| Compound | Space group | Case | Functional | Remark | Result |
|---|---|---|---|---|---|
| theta-Al2O3 | C2/m | Hf on Al's site next to interstitial H, charge +1, spin 1/2, on the Al site with 6 O at a mean 1.93 Å, about Cs symmetry, nucleus: Al with 6 O at 1.82 to 2.02 Å, 4.09 Å from the atom with the most spin, mean of 2 alike | HSE06 | this charge is never the stable one; the isotropic part lacks core polarization | smallest-magnitude principal value of the ²⁷Al hyperfine tensor 42.0 MHz; intermediate-magnitude principal value of the ²⁷Al hyperfine tensor 42.1 MHz; principal ²⁷Al hyperfine coupling of largest magnitude 47.6 MHz |
| surface reaction CH₃NC(CH₃)NCH_ads → CH₃CNCH_ads + CH₃N_ads at the Co/Si-terminated (110) surface of CoSi₂ | - | - | rev-vdW-DF2 | - | C–N distance in the transition state, breaking bond 2.01 angstrom; magnitude of the imaginary frequency at the transition state in the rigid-slab approximation 348 cm⁻¹; net adsorbate charge at the transition state from Bader analysis -2.69 e; zero-point energy contribution to the forward activation barrier -0.10 eV |